First-principles data

With r²SCAN+rVV10, we obtain for ThLi₂Cs₂Se₄ (#12) an electron effective mass along [010] of 0.50 m₀, a c-axis electron effective mass of 0.62 m₀ and an effective electron mass along a* of 26 m₀.

With r²SCAN+rVV10, we obtain for C4H14CdCl4N2 (P21/c) an average QTAIM charge of N of -1.12 e, an average QTAIM charge of H of 0.23 e, an average QTAIM charge of Cd of 1.21 e, an average QTAIM charge of C of 0.15 e and an average QTAIM charge of Cl of -0.70 e.

Calculations on Bi₂GdO₄At (#123) with r²SCAN yield a mh* (ab plane) of 0.35 m₀.

Calculations on Ca₅P₃F (#193) with r²SCAN shifted to the HSE06 gap yield a theoretical blueshift of the absorption onset from the bandgap of 0.19 eV, an E_onset (direct absorption, α = 10/μm) of 2.69 eV, a direct-transition absorption coefficient α(589 nm) of 3.5 per μm and an ideal solar cell efficiency η (thickness L = 0.5 μm, direct absorption) of 26.6 %.

With r²SCAN, we obtain for BaNi4As3 (P4/mmm) a DOS at EF of 0.61 per eV per atom.

Calculations on Al₃AgLa₂ (#8) with r²SCAN yield an interband part of Im ε(ω) at a photon energy of 0.5 eV of 54, an interband part of Im ε(ω) at a photon energy of 0.75 eV of 51, an interband part of Im ε(ω) at a photon energy of 1 eV of 37, an interband part of Im ε(ω) at a photon energy of 1.25 eV of 34, an interband part of Im ε(ω) at a photon energy of 1.5 eV of 28 and an interband part of Im ε(ω) at a photon energy of 2 eV of 23.

Calculations on Ir₃ZnSr₄O₁₂ (#2) with r²SCAN yield a theoretical E_CBM − E_VBM in the gapped spin channel of 1.16 eV.

Calculations on C₃₀H₂₂N₆ (#2) with r²SCAN+rVV10 yield a theoretical direct band gap of 0.99 eV.

Calculations on Y2NpO6 (P42/mnm) with r²SCAN+U yield an average volume per atom of 14.7 Å3/atom.

With r²SCAN+rVV10, we obtain for C₄H₆N₄ (#15) a hole effective mass along a direction 5° from [101] of 1.9 m₀, an effective mass of holes in the b direction of 11 m₀ and a hole effective mass along a direction 15° from [10−1] of 11 m₀.

With r²SCAN, we obtain for Ga₅PdCa (#123) an interband part of Im ε(ω) at a photon energy of 0.5 eV of 66, an interband part of Im ε(ω) at a photon energy of 0.75 eV of 48, an interband part of Im ε(ω) at a photon energy of 1 eV of 47, an interband part of Im ε(ω) at a photon energy of 1.25 eV of 42, an interband part of Im ε(ω) at a photon energy of 1.5 eV of 39 and an interband part of Im ε(ω) at a photon energy of 2 eV of 28.

Calculations on NpCs₃F₆ (#12) with r²SCAN+U yield an E_f of -3.39 eV/atom.

With r²SCAN+U+rVV10, we obtain for Rb2MnHCl6 (I4/mmm) a mh* (ab plane) of 4.6 m₀ and a hole effective mass along [001] of 0.38 m₀.

With r²SCAN, we obtain for La2CoNiSn4 (Amm2) a principal component of the electric field gradient at the cobalt site of 0.91 ×10²¹ V/m², a cobalt electric field gradient (EFG) asymmetry parameter of 0.73, a size of the Co NMR quadrupolar coupling CQ of 9.21 MHz, a Co NQR frequency ν_NQR (highest line) of 1.86 MHz, a principal component of the electric field gradient at the nickel site of -1.40 ×10²¹ V/m² and a nickel electric field gradient (EFG) asymmetry parameter of 0.10.

With r²SCAN+rVV10, we obtain for Ca3Ag2Br8 (C2/m) an E_f of -1.70 eV/atom.

With r²SCAN, we obtain for TaInF₆ (#1) a density ρ of 5.21 g/cm³.

With r²SCAN, we obtain for Sn₂Au₅Ge₂ (#12) a shortest Au–Ge bond length of 2.61 Å and a shortest Au–Sn bond length of 2.81 Å.

Calculations on Tl₃As₂Br₉ (#8) with r²SCAN+rVV10 yield an average QTAIM charge of Tl of 0.76 e, an average QTAIM charge of As of 1.04 e and an average QTAIM charge of Br of -0.48 e.

Calculations on Au₃AgLa₂Si₄ (#115) with r²SCAN (remark: metallic, and in good metals electrons carry most of the heat) yield a bulk-to-shear modulus ratio of 2.49, a longitudinal acoustic velocity of 4.32 km s⁻¹, a transverse sound velocity of 2.21 km s⁻¹, a Debye sound velocity vD of 2.48 km s⁻¹, a ΘD of 272 K and a theoretical minimum κL of 0.66 W m⁻¹ K⁻¹.

With r²SCAN, we obtain for IrSr₂K₃O₆ (#12) a K 3p electron count per atom (filled states) of 5.9, a K 3p-band center vs. VBM (occupied states) of -14.10 eV, an Ir 5d electron count per atom (filled states) of 6.4, an Ir 5d-band center vs. VBM (occupied states) of -4.23 eV, an O 2p electron count per atom (filled states) of 5.1 and an O 2p-band center vs. VBM (occupied states) of -2.99 eV.

Calculations on Pb₃Li₁₄Cs₂O₁₄ (#71) with HSE yield a theoretical direct band gap of 3.59 eV, a theoretical band gap with SOC of 3.40 eV and a theoretical spin-orbit-corrected direct band-gap energy of 3.61 eV.

Calculations on TiBa₄As₄ (#218) with r²SCAN+rVV10 yield an average QTAIM charge of Ba of 1.33 e, an average QTAIM charge of Ti of 1.42 e and an average QTAIM charge of As of -1.69 e.

With r²SCAN+rVV10, we obtain for ZnY₄Se₂ (#12) a reflectivity at 450 nm of 36 %, a reflectivity at 550 nm of 42 %, a reflectivity at 633 nm of 46 % and a reflectivity at 650 nm of 47 %.

With r²SCAN, we obtain for In₃Pd₁₂Zr (#123) a Zr 4d contribution to N(EF) in states per eV per Zr atom of 0.43, a Pd 4d contribution to N(EF) in states per eV per Pd atom of 0.54, an In 5s contribution to N(EF) in states per eV per In atom of 0.16 and an In 5p contribution to N(EF) in states per eV per In atom of 0.15.

Calculations on ScHf3As4 (I4/mmm) with r²SCAN yield an average volume per atom of 19.8 Å3/atom.

With r²SCAN+rVV10, we obtain for Ba₃P₂ (tribarium diphosphide) (#122) a convex hull distance ΔE_hull of 0.0 meV atom⁻¹, a crystal binding energy relative to isolated atoms of 4.01 eV/atom and a density ρ of 4.50 g/cm³.

Calculations on USr₂Cs₂Se₆ (#12) with r²SCAN+rVV10 yield an average volume per atom of 37.0 Å3/atom.

With r²SCAN+rVV10, we obtain for Rb₂GeSe₃ (#12) a shortest Ge–Se bond length of 2.30 Å and a shortest Rb–Se bond length of 3.35 Å.

Calculations on Pd₂Co₂Hf₃As₄ (#6) with HSE yield a theoretical band gap of 0.00 eV.

Calculations on C₉H₆BrNO₂ (#14) with r²SCAN+rVV10 yield a shortest H–O bond length of 1.01 Å, a shortest H–N bond length of 1.02 Å, a shortest C–H bond length of 1.08 Å, a shortest C–O bond length of 1.25 Å, a shortest C–N bond length of 1.35 Å and a first-neighbor distance r(C–C) of 1.38 Å.

With r²SCAN, we obtain for NiHoSb₂ (#129) a plasma frequency of 4.11 eV, a Fermi velocity vF (rms) of 5.17 ×10⁵ m/s, a ρ0 × λ of 17.1 ×10⁻¹⁶ Ω m², an ωp,min of 2.64 eV, a plasma frequency along the direction where it is highest of 4.67 eV and a figure of merit ρλ along the optimal transport axis of 13.6 ×10⁻¹⁶ Ω m².

Calculations on URbCsO₄ (#107) with r²SCAN yield a theoretical direct band gap of 2.13 eV and a theoretical band gap with SOC of 1.57 eV.